* hydrogenated amorphous silicon (a-Si:H) containing 10% hydrogen (H12Si108 supercell), one NH3 molecule, at the bottleneck of one cell, 10-membered Si ring, centered 1.32 Å from the nearest atom of the unperturbed glass, shortest contact H–H 1.62 Å: rev-vdW-DF2 on r2SCAN+rVV10 geometries (remark: not checked against measurements; a learned potential made the glass; for the intact gas, which may also react with the glass; a lower path may be missing) barrier to permeation (highest point of the easiest path through the glass, relative to the free gas) 3.14 eV, barrier to diffusion (highest point of the easiest path through the glass, relative to the lowest site) 4.32 eV
* p-OSG (SiCOH) with 2 CH3 per 3 Si (cell composition Si27C18O45H54), one Ne atom, at the migration bottleneck of one glass model, centred 2.69 Å from the nearest atom before gas insertion, tightest contact 2.71 Å from guest Ne to host H: rev-vdW-DF2 on r2SCAN+rVV10 geometries (remark: not checked against measurements; the glass is a bond-switching model; a lower path may be missing; the top is approximate, as no saddle converged) barrier to permeation (highest point of the easiest path through the glass, relative to the free gas) -0.04 eV, barrier to diffusion (highest point of the easiest path through the glass, relative to the lowest site) 0.05 eV
* hydrogenated amorphous silicon carbonitride (a-SiCN:H, 39 at.% H, Si36N22C28H54 cell), one Xe atom, at the migration bottleneck of one glass model, centred 0.98 Å from the nearest atom before gas insertion, tightest contact 2.59 Å from guest Xe to host H: r2SCAN on r2SCAN+rVV10 geometries (remark: not checked against measurements; the glass is a bond-switching model) barrier to permeation (highest point of the easiest path through the glass, relative to the free gas) 1.80 eV, barrier to diffusion (highest point of the easiest path through the glass, relative to the lowest site) 1.52 eV
* amorphous SiC:H with a hydrogen content of 42 at.% (simulation cell Si40C44H60), one H2O molecule: r2SCAN on r2SCAN+rVV10 geometries (remark: not checked against measurements; the glass is a bond-switching model; in some cells a lower path may be missing, or what the saddle joins is unconfirmed, or the barrier is only a lower bound for its path) barrier to permeation (highest point of the easiest path through the glass, relative to the free gas, median over 5 cells) 1.17 eV, barrier to diffusion (highest point of the easiest path through the glass, relative to the lowest site, median over 5 cells) 1.46 eV
* amorphous Ta2O5, one N2 molecule, at one cell's bottleneck, in a ring of 5 Ta and 5 O atoms, centred 1.58 Å from the nearest atom of the undisturbed glass, closest contact N to O 2.21 Å: r2SCAN+rVV10 (remark: not checked against measurements; a learned potential made the glass; bonds of the glass change) barrier to permeation (highest point of the easiest path through the glass, relative to the free gas) 3.81 eV, barrier to diffusion (highest point of the easiest path through the glass, relative to the lowest site) 3.15 eV, zero-point correction to the barrier to permeation 0.08 eV
* amorphous SiO2 of low density, one N2 molecule, at one cell's bottleneck, in a ring of 8 Si and 8 O atoms, centred 2.76 Å from the nearest atom of the undisturbed glass, closest contact N to O 2.84 Å: r2SCAN+rVV10 (remark: not checked against measurements; the glass is a bond-switching model; one of the path's saddles is unconfirmed, so the barrier may be too low; the top is approximate, as no saddle converged) barrier to permeation (highest point of the easiest path through the glass, relative to the free gas) -0.10 eV, barrier to diffusion (highest point of the easiest path through the glass, relative to the lowest site) 0.19 eV, zero-point correction to the barrier to permeation 0.03 eV
* OSG (SiCOH) with one methyl group per Si atom (modeled as Si22C22O33H66), one N2 molecule, at the migration bottleneck of one glass model, centred 1.55 Å from the nearest atom before gas insertion, tightest contact 2.46 Å from guest N to host H: r2SCAN+rVV10 (remark: not checked against measurements; the glass is a bond-switching model; what the saddle joins is unconfirmed; the top is approximate, as no saddle converged) barrier to permeation (highest point of the easiest path through the glass, relative to the free gas) 0.25 eV, barrier to diffusion (highest point of the easiest path through the glass, relative to the lowest site) 0.46 eV, zero-point correction to the barrier to permeation 0.03 eV
* amorphous organosilicate dielectric (SiCOH) with a CH2 bridge fraction of 0.25 (model composition Si32C16O48H32), one HF molecule, at one cell's limiting aperture, a ring window of 7 Si, 1 C and 6 O atoms, centered 2 Å from the closest atom of the undeformed glass, nearest contact H–O 1.45 Å: rev-vdW-DF2 on r2SCAN+rVV10 geometries (remark: not checked against measurements; the glass is a bond-switching model) barrier to permeation (highest point of the easiest path through the glass, relative to the free gas) 0.34 eV, barrier to diffusion (highest point of the easiest path through the glass, relative to the lowest site) 0.86 eV